Calculated properties

formula	case	method	remark	work function with the adsorbate [eV]
Ru(0001), with a quarter layer of O in hcp hollows (2×2)	intact adsorbed MeOH, coverage 0.99 per nm²	r²SCAN on r²SCAN+rVV10 geometries	-	4.42
Mo(110), with half a layer of O in threefold hollows (2×1)	reacted NF3 (split into N (on Mo) and 3 × F (on Mo)), coverage 0.89 per nm²	r²SCAN on r²SCAN+rVV10 geometries	other products may be lower	5.81